crystal	symmetry	case	functional	remark	result
InFeB$_2$O$_6$	R-3	uniaxial strain ∥ [11-20]: +2%, transverse dimensions constant	DFT-PBEsol	not the ground state; without LO-TO splitting	maximum zone-center phonon frequency (no LO-TO splitting) 1190 1/cm
Hf2PdSb3	P-4m2	-	hybrid DFT (HSE06)	-	atomic volume 22.0 Å³/atom
AgCu$_2$PS$_4$	Pmn2$_1$	uniaxial strain ∥ [010]: +2.4%, transverse dimensions constant	BEEF-vdW	-	E$_{strained}$ − E$_{unstrained}$ 2.875 meV atom⁻¹; uniaxial stress σ (positive in tension) 2.094 GPa
Ba$_2$Fe$_2$Rh$_2$As$_3$P	C2	-	MACE-MPA-0 (machine-learned potential)	-	formation energy -0.71 eV atom⁻¹